crystal	symmetry	case	method	remark	result
trigonal Al<sub>4</sub>In<sub>2</sub>P<sub>5</sub>Sb	P3m1, trigonal	-	HSE06	-	a-axis lattice constant 4.048 angstrom; lattice parameter c 19.87 angstrom; calculated density 3.618 g/cc; avg. NN distance r<sub>NN</sub> 2.420 angstrom; shortest P–neighbor distance in the first coordination shell 2.355 angstrom; longest P–neighbour distance in the first coordination sphere 2.541 angstrom
Mg2AsN3	Cmce	-	DSH	-	calculated band gap E<sub>g</sub> 3.65 eV
rhombohedral W<sub>3</sub>V<sub>4</sub>	R-3m, rhombohedral	-	MACE-MPA-0 (machine-learned potential)	-	softest optical mode frequency at q = 0 (negative if unstable) 122.5 1/cm
triclinic In<sub>5</sub>As<sub>2</sub>P<sub>2</sub>Sb	P1, triclinic	P1 ordering, 56% unlike pairs	MS1	doubtful: it includes the strain energy of another functional's geometry	total energy with respect to the P1 configuration with 67% unlike-atom pairs 1.055 meV atom⁻¹
hexagonal CrMnP<sub>2</sub>	P6<sub>3</sub>/mmc, hexagonal	with the lattice vectors of MnWP<sub>2</sub>	PBEsol	-	elastic tensor component C<sub>13</sub> 74.81 GPa; elastic tensor component C<sub>33</sub> 195.8 GPa; elastic tensor component C<sub>44</sub> 139.6 GPa; maximum local spin moment 1.902 Bohr magnetons; ν<sub>VRH</sub> 0.174; longitudinal wave velocity of the polycrystalline aggregate 6.429 km/s
Sr2SnPbO6	C2/m	-	PBEsol	-	electron effective mass 0.41 mₑ
orthorhombic PbCaBa	Pnma, orthorhombic	-	HSE06	-	calculated direct gap E<sub>g</sub>,dir 0.684 eV
trigonal Zn<sub>3</sub>Hg<sub>2</sub>MgTe<sub>6</sub>	P3m1, trigonal	-	HSEsol	-	calculated band gap E<sub>g</sub> 1.03 eV